DFT results

compound & space group & case & functional & remark & result \\
\hline
(101) surface of α-cristobalite SiO$_{2}$ with a single-silanol density of 4.9 nm⁻² & - & etch step (*O)3SnF + HF(g) → (*O)2SnF2···*OH (HF adding across the Sn-O back bond; Sn in place of the reacting Si atom), 1.63 nm² cell & HSE06-D3(BJ)//r²SCAN+rVV10 & r2SCAN+rVV10 missed its lab check on barriers; a lower adsorbed state, with the proton already passed, may exist & ΔE‡ relative to the adsorbed reactants 0.26 eV \\
amorphous InGaZnO$_{4}$ generated with a cooling rate of 270 K/ps & - & O atom (bonded to 1 In, 2 Ga and 1 Zn at 1.88 to 2.28 Å), defect-free, quenched sample 4 & HSE06 on r²SCAN geometries & such values missed their lab check; a learned potential made the glass & NQCC C_Q for ¹⁷O 5.03 MHz \\
V_O at the 180° (100) DW in polar o-phase HfO$_{2}$ (Pca2_1) & - & with the tetragonal pattern kept and the polar layers in register, charge 0, defect at (0.25, 0.25, 0.25) of the non-polar parent's cell, 4-fold O site, one defect per 51 Å² of wall, wall moving with oxygen staying in its cation tetrahedron & HSE06 on r²SCAN+rVV10 geometries & not checked against measurements; the fixed cell favours places midway through a step; depends on the cell's width & E$_{b}$ (wall step through the defect, easier direction) 0.305 eV; harder-direction activation barrier for a domain-wall step across the defect 0.337 eV; overall energy barrier for the domain wall to pass the defect, easier direction 0.383 eV; overall activation energy for the domain wall to cross the defect, harder direction 0.412 eV \\
Ru & P6$_{3}$/mmc, #194 & Mo impurity on the (0001) surface, unreconstructed, with the B step (close-packed, with a triangular microfacet), on the vicinal (01-19) surface with terraces 10.5 Å wide on average, between A and B steps in turn, one Mo per 8.1 Å of step, with Mo in place of a top-layer Ru atom in the terrace's middle & DFT (PBEsol) & - & height h above the ideal (unrelaxed) terrace -0.04 angstrom; shortest molybdenum-ruthenium distance 2.56 angstrom \\
bare Mo(110) surface & - & Cl atom (bonded to B, and to Mo of the surface; one of 3 alike) of intact adsorbed BCl3, coverage 0.89 per nm² & r²SCAN on r²SCAN+rVV10 geometries & at best metastable, as a reacted form is lower & ground-state QTAIM charge of Cl -0.68 e; Bader atomic charge q(Cl) in the core-hole final state, hole charge counted -0.09 e; adsorbate Bader electron gain in the core-hole state (overstates charge transfer) 0.56; max–min spread in initial-state Cl 2p3/2 chemical shifts among like atoms 0.07 eV \\